When rhombohedral LiAgTa$_{2}$O$_{6}$ (R3) is calculated with PBE, the mean atomic volume is 11.9 A^3/atom.
We ran PBE+D3(BJ) on hexagonal AlBNP (P-6m2) and found that its ΔE$_{f}$ is -0.46 eV per atom.
We ran GFN1-xTB (tight binding) on monoclinic ordered GaP$_{0.875}$Sb$_{0.125}$ (Cm) and found that its bulk modulus B is 66 GPa.
When trigonal Li$_{4}$CSe$_{6}$O (P31m) (same cell size and shape as Li$_{4}$CS$_{6}$O) is calculated with PBE (remark: doubtful), the density of states within about 0.4 eV of the Fermi energy is 0.287 states/eV per atom.
When tetragonal PdCuIn$_{4}$ (I422) is calculated with WC, the mean atomic volume is 19.8 A^3/atom.
When Ru2Pt2GeSi (R3m) is calculated with PBEsol, the ΔE$_{f}$ is -0.32 eV per atom.
We ran EAM (force field) on face-centered cubic Au and found that its longitudinal wave speed c$_{L}$ in a polycrystal is 3.255 km s⁻¹, its transverse sound velocity v$_{t}$ of the polycrystalline aggregate is 1.197 km s⁻¹ and its θ$_{D}$ from elastic constants is 157.4 K. In experiments on Au (Fm-3m), the longitudinal speed of sound is 3281 m/s (fcc, 293 K), the transverse speed of sound is 1200 m/s (293 K, hard-drawn) and the Debye temperature is 170 K (3-layer polytype, calorimetric, Debye curve fitted where Cm = half of 3R).
We ran PBEsol on tetragonal Ca$_{3}$MgO$_{4}$ (P4/mmm) and found that its bulk modulus B is 120 GPa.